TaAs (I41md), free-standing [110] nanowire (d = 0.95 nm), periodic Ta10As10 cell of 20 atoms, current parallel to the wire, at 300 K; RPBE on rescaled r2SCAN geometries (remark: not checked against measurements; partly reconstructed from the ideal cut); ballistic-limit conductance (chemical potential shift Δμ = -0.2 eV): 2.00 G₀; ballistic-limit conductance (chemical potential shift Δμ = -0.1 eV): 2.03 G₀; ballistic-limit conductance (chemical potential shift Δμ = +0.1 eV): 2.04 G₀; ballistic-limit conductance (chemical potential shift Δμ = +0.2 eV): 1.54 G₀